Calculated properties

We ran r²SCAN on a Zn atom (bonded to 3 O; 2.61 Å from the defect) at interstitial H (charge -1; as a hydroxyl; nearest metals Zn at 2.6 Å, In at 2.8 Å, Ga at 2.9 Å, Ga at 2.9 Å and In at 3.1 Å) in InGaZnO₄ (amorphous, low density, 5.53 g/cm³) (remark: not checked against measurements; a learned potential made the glass; it may ionize in a larger cell; metals trap two of the electrons, and in HSE06 such forms are almost never as stable as charge +1; without the cell's charged background, about 0.2 eV higher per unit of positive charge; with the core hole its sign may differ) and found that its Zn 1s binding energy shift in the initial-state approximation, relative to the Zn mean in the pristine film is 0.16 eV and its initial-state contribution to the Zn 1s binding energy shift, referenced to the same atom with no defect present is -0.88 eV.